First-principles data

Q: What does LDA give for Cu2GaAlO4 in P-3m1 (+0.8% biaxial strain in the (0001) plane)?
A: The volume is 10 Å³/atom.

Task: estimate the PET-OMAD-S (machine-learned potential) result for Y3Rh2Pt in P4/mmm (on the lattice of Sc3Rh2Pt).
Answer: elastic constant C44 77.21 GPa, Poisson's ratio (Hill average) 0.409, longitudinal speed of sound in a polycrystal 5.116 km/s, transverse speed of sound in a polycrystal 2.011 km/s and elastic Debye temperature 266.4 K

Task: estimate the MS-PBEl result for Cu9NiPt2 in Cmmm (+4.5% biaxial strain parallel to (001)).
Answer: calculated band gap 0.0 eV

In the lab, La2O3 (C-form, Ia-3) shows an optical gap of 5.6 eV (film, onset of strong absorption, UV absorption edge).
Task: estimate the PBE0@PBE result for hexagonal lanthanum(III) oxide in P-3m1.
Answer: calculated smallest direct gap 6.574 eV